Calculated properties

r2SCAN+D3(BJ) gives wurtzite-stannite ZnCu2SiS4 (remark: without LO-TO splitting) a highest-frequency Γ mode without LO–TO splitting of 526 1/cm.
DFT-PBEsol gives CsKRb2Li4Te4 (I4mm, #107) (ε_biax = -0.75% in the (001) plane) a lowest zone-center optical phonon frequency (negative if imaginary) of 53.45 1/cm, a ⟨ε_∞⟩ of 4.684, an isotropically averaged refractive index n(λ → ∞) of 2.164 and a linear birefringence (e-ray index minus o-ray index) of -0.085.